DFT results

## ordered Al$_{0.75}$In$_{0.25}$Sb [No. 215], neutral hydrogen interstitial defect (H$_{i}$), 32-atom supercell, referenced to the pure elements
MACE-MPA-0 (machine-learned potential) results
formation energy: 0.89 eV